| formula | system | functional | remark | result |
|---|---|---|---|---|
| amorphous InGaZnO4 with 6.9 OH per nm² | surface O atom (bonded to In, and to Ta of the adsorbate; accepting an H bond from O; 0.1 Å above the adsorbate-free surface's top heavy atom) beside intact adsorbed TaCl5, coverage 0.86 per nm² | r2SCAN+rVV10 | one small patch, and a learned potential made the glass; the surface is metastable, as it has a lower form; at best metastable, as a reacted form is lower; a bond of the surface opens | O-In bond distance 2.26 Å; O–Ta bond length to the adsorbate 1.82 Å; accepted H-bond length (H···acceptor, O donor) 1.57 Å |
| hydroxylated bixbyite In$_{2}$O$_{3}$(111) surface with 3.4 bridging OH groups per nm² | surface O atom (bonded to In, and to Mo of the adsorbate; 0.8 Å above the adsorbate-free surface's top heavy atom) beside the adsorbed product of the step O-H* + MoO2Cl2 → O-MoO2Cl* + HCl, adsorption density 0.56 nm⁻² | r2SCAN+rVV10 | the product may have lower forms | O-In bond distance 2.29 Å; O–Mo bond length to the adsorbate 1.72 Å |